| formula | case | functional | remark | result |
|---|---|---|---|---|
| NiSi2 growth by thermal ALD from nickel N,N'-dimethylacetamidinate, Ni(Me-amd)2, and then SiH4 on silicon-terminated NiSi2(111) | doses: 10 Pa for 2 s then 100 Pa for 10 s, with 5 s purges, Me-amd: N,N'-dimethylacetamidinate | a mean-field microkinetic model on rev-vdW-DF2 (worse than guessing on published processes) | this model missed its lab check; growth from the precursor alone may be false; the precursor already loosens a ligand as it lands; the model has no sink for the precursor's carbon, so any that stays limits growth; saturation is unsure, as dense layers rebuild the surface; self-limited growth, off the film's composition, with solid C favoured; the amount may depend on the film's assumed reach | net growth per cycle of nickel at a deposition temperature of 400 °C 22 atoms/nm²; net growth per cycle of silicon at a deposition temperature of 400 °C 12 atoms/nm² |
| thermal ALD of Ni2Si on Ni-terminated δ-Ni2Si(100) (axes b < a < c) from Ni(Me-amd)2, then SiCl4, then H2 | doses: 10 Pa for 2 s then 100 Pa for 10 s then 100 Pa for 10 s, with 5 s purges, Me-amd: N,N'-dimethylacetamidinate | a mean-field microkinetic model on RPBE//rev-vdW-DF2 (worse than guessing on published processes) | this model missed its lab check; growth from the precursor alone may be false; the precursor already loosens a ligand as it lands; the model has no sink for the precursor's carbon, so any that stays limits growth; unlimited, CVD-like growth from an endless supply of gas, off the film's composition | net growth per cycle of nickel at a deposition temperature of 400 °C 130000 atoms/nm²; net growth per cycle of silicon at a deposition temperature of 400 °C 0.034 atoms/nm² |
| thermal ALD of NiSi on Ni/Si-terminated NiSi(111) from Ni(iPr-dad)2, then SiH2Cl2 | doses: 10 Pa for 2 s then 100 Pa for 10 s, with 5 s purges, iPr-dad: 1,4-diisopropyl-1,4-diazabutadiene | a mean-field microkinetic model on r2SCAN+rVV10//rev-vdW-DF2 (worse than guessing on published processes) | this model missed its lab check; growth from the precursor alone may be false; the model has no sink for the precursor's carbon, so any that stays limits growth; some by-products' volatility is assumed; no growth of NiSi, with solid C favoured; that may be false, as this functional puts deposition too far uphill | net growth per cycle of nickel at a deposition temperature of 300 °C 0.00 atoms/nm²; net growth per cycle of silicon at a deposition temperature of 300 °C 0.00 atoms/nm² |